ScBiO2Te (I4mm) (-2% biaxial strain in the (110) plane) was studied in PET-OMAD-S (machine-learned potential) (remark: without LO-TO splitting), where its top zone-centre optical mode equals 496 cm^-1.

Within MACE-MPA-0 (machine-learned potential), Ga2AlBAs4 (Pm) (remark: without LO-TO splitting) is found to have a top zone-centre optical mode of 404 cm^-1.